| Formula | Symmetry | Functional | Remark | Result |
|---|---|---|---|---|
| tetragonal ZnCoC₄N₄Se₄ | I4̄ | PBEsol+DMFT | - | largest lasting moment of a d shell in the paramagnet 2.694 μB; largest instantaneous moment of a d shell 2.769 μB |
| monoclinic ordered AgCNTe₀.₇₅S₀.₂₅ | Pm | DFT-PBEsol | doubtful | extinction coefficient at 589 nm 0.156 |